{"formula": "the reaction Ru(CH3)Cp(CO)2* → RuCp(CO)2* + CH3* on Ru(0001) precovered with 7.5 NH per nm²", "case": "1.59 nm² cell", "xc": "RPBE//rev-vdW-DF2", "remark": "the layer has a lower arrangement that the search missed", "energy of the transition state relative to the gas-phase reactant [eV]": 1.70, "energy of the transition state less that on the clean surface, both relative to the gas [eV]": 1.68}
{"formula": "the reaction (CH3)2NNH2* → N(CH3)2* + NH2* on Mo(110) precovered with 1.7 PhEt per nm²", "case": "1.75 nm² cell, PhEt: ethylbenzene", "xc": "r2SCAN+rVV10//rev-vdW-DF2", "remark": "the same calculation in rev-vdW-DF2 missed its lab check on clean surfaces' barriers; the search may have missed a lower arrangement of the layer; any barrier to entering the layer is left out", "energy of the transition state relative to the gas-phase reactant [eV]": -0.92}
{"formula": "CH3CH(CH3)OH(ad) → CH3C(CH3)OH(ad) + H(ad) on EtCp/Rh(111) (EtCp precoverage 1.9 × 10¹⁴ cm⁻²)", "case": "slab area 1.57 × 10⁻¹⁴ cm² per cell", "xc": "rev-vdW-DF2", "remark": "this method missed its lab check on clean surfaces' barriers; any barrier to entering the layer is left out", "energy of the transition state relative to the gas-phase reactant [eV]": 0.11}